DFT results

LaMn₂O₈Sr₃ in Amm2, #38 / PBE+U / cell length a 5.544 Å / cell parameter along the b axis 5.542 Å / unit cell dimension c 12.44 Å
BaCaHfO₆Zr in I4̄, #82 / r2SCAN / cell length a 5.752 Å / unit cell dimension c 8.344 Å / D_calc 6.533 g cm⁻³ / mean nearest-neighbour (NN) spacing 2.187 Å / shortest Hf–neighbor distance in the first coordination shell 2.075 Å / longest Hf bond length in the first coordination shell 2.078 Å
BiSbTe₃ in Cm, #8 / PBE+D3(BJ) / cell length a 20.20 Å / cell parameter along the b axis 4.328 Å / unit cell dimension c 14.16 Å / D_calc 7.284 g cm⁻³ / mean nearest-neighbour (NN) spacing 3.063 Å
Cl₂CuFV in C2/m, #12, at 6 GPa / r2SCAN / cell length a 7.850 Å / cell parameter along the b axis 6.571 Å / unit cell dimension c 6.556 Å / D_calc 4.200 g cm⁻³ / mean nearest-neighbour (NN) spacing 2.204 Å / shortest Cu–neighbor distance in the first coordination shell 2.366 Å
Ag₂Ge₂O₃ in R3̄m, #166, at 3 GPa / PBEsol / cell length a 5.519 Å / unit cell dimension c 10.95 Å / D_calc 7.054 g cm⁻³ / mean nearest-neighbour (NN) spacing 2.068 Å / shortest Ag–neighbor distance in the first coordination shell 2.422 Å / longest Ag bond length in the first coordination shell 2.760 Å
BCoO₄Sc in Pmc2₁, #26 / PBE+U / cell length a 3.265 Å / cell parameter along the b axis 9.584 Å / unit cell dimension c 9.486 Å
Al₂In₃N₆Sc in Cm, #8 / PBEsol / cell length a 12.41 Å / cell parameter along the b axis 3.367 Å / unit cell dimension c 8.027 Å / D_calc 5.416 g cm⁻³ / mean nearest-neighbour (NN) spacing 1.987 Å / cell angle beta (conventional cell) 105.3 °
CrO₄Pb in Cmmm, #65 / PBEsol / cell length a 6.676 Å / cell parameter along the b axis 6.721 Å / unit cell dimension c 3.134 Å / D_calc 7.632 g cm⁻³ / mean nearest-neighbour (NN) spacing 1.948 Å / shortest Pb–neighbor distance in the first coordination shell 2.136 Å; vs experiment: CrO4Pb (P21/c): density = 6.123 g/cm³